GaAs, complex of an As antisite on the Ga site and Te substituting for As, charge 0, spin 1/2, about C3v symmetry, nucleus: As with 4 Ga at 2.44 to 2.45 Å, 5.53 Å from the atom with the most spin, mean of 3 alike | HSE06 (remark: the isotropic part lacks core polarization; in a test radical the isotropic part was over 25% off the all-electron value) | principal HFCC A(⁷⁵As), smallest in magnitude: 48.2 MHz | ⁷⁵As hyperfine principal component A2 (ordered by magnitude): 49.4 MHz | principal HFCC A(⁷⁵As), greatest in magnitude: 60.2 MHz